When a Σ9 (114)[1-10] symmetric tilt bicrystal of bcc Mo with interstitial H at the grain boundary (boundary decorated with one H atom per 0.21 nm², elongated along its normal at 0 K with the cross-section held fixed, bicrystal cell of 36 sites, smallest width 4.5 Å, interboundary distance 14 Å, strain computed from the undecorated bicrystal's length) is calculated with r2SCAN meta-GGA, the distance between the H-Mo neighbours that the load stretches most (at 0% strain) is 2.14 Å and the largest void radius at 0% strain (measured to the nearest nucleus) is 1.9 Å.